O vacancy near the o-Hf0.5Zr0.5O2(100)/a-SiO2 interface, 1.8 Å from interface 2, on the orthorhombic Hf0.5Zr0.5O2 side by r²SCAN (remark: one site in one model; shallow levels aren't counted) -> lowest-formation-energy charge state at the VBM of orthorhombic Hf0.5Zr0.5O2 2 e, stable charge state (E_F at CBM of orthorhombic Hf0.5Zr0.5O2) -2 e
an O vacancy near the interface of orthorhombic Hf0.5Zr0.5O2(100) on amorphous Al2O3, 4.6 Å into the orthorhombic Hf0.5Zr0.5O2 from interface 2, at a site bonded to 1 Hf + 2 Zr by HISS (remark: one site in one model; shallow levels aren't counted) -> lowest-formation-energy charge state at the VBM of orthorhombic Hf0.5Zr0.5O2 2 e, stable charge state (E_F at CBM of orthorhombic Hf0.5Zr0.5O2) -2 e